First-principles data

Ho2O2(CN2) (space group P-3m1)
functional: DFT (r2SCAN)
energy of formation: -2.43 eV/atom

ThRu2P2 (space group I4/mmm)
functional: DFT (r2SCAN)
energy of formation: -1.08 eV/atom

RbIn4 (space group I4/mmm)
functional: r2SCAN+rVV10
energy of formation: -0.24 eV/atom

LiSrGa3 (space group R-3m)
functional: DFT (r2SCAN)
energy of formation: -0.51 eV/atom

MgBeSi (space group P63/mmc)
functional: DFT-PBEsol
energy of formation: 0.00 eV/atom

ErSi (space group Cmcm)
functional: DFT (r2SCAN)
energy of formation: -0.89 eV/atom

Sr3SiI2 (space group C2/m), without spin polarization
functional: r2SCAN+rVV10
energy of formation: -1.26 eV/atom

rock-salt TlBr (space group Fm-3m)
functional: rev-vdW-DF2
energy of formation: -0.85 eV/atom
lab value: TlBr (Pm-3m): formation enthalpy -41.2 kcal/mol (298 K)